DFT results

rev-vdW-DF2//r2SCAN+rVV10 predicts that the etch step (*O)SiF3 + NF3(g) → *ONF2 + SiF4(g) (NF3 breaking the last Si-O back bond; once the site has reacted with 1 HF) on amorphous SiO2 with 4.1 F per nm² (at the Si that starts bonded to F at 1.56, F at 1.57, F at 1.57 and O at 1.61 Å, whose 1.61 Å bond breaks, 1.45 nm² cell) (remark: not checked against measurements; one patch of a glass that a learned potential made; one site of one small amorphous model; the surface is metastable, as it has a lower form) has a reactant adsorption energy (negative if bound) of -0.13 eV, a ΔE (separated reactants → separated products) of -0.19 eV, an energy of reaction for the most favourable site examined, with reactants and products at infinite separation of -0.37 eV and a ΔE_rxn from isolated reactants to adsorbed products (before desorption) of -0.42 eV.